Ir on Hf's site in monoclinic HfO2 (space group P21/c) (net spin 1 μB at charge -4 and 0 μB at charge -5, in a metastable form at charge -4) was studied in DFT-HSE06 (remark: it has rearranged away from the named sites; one charge is never the lowest (negative U); such energies were too low in their lab check), where its vertical emission energy if radiative (electron capture at charge -4) equals 0.13 eV and its vertical photoionization energy (electron release from charge -5) equals 2.35 eV.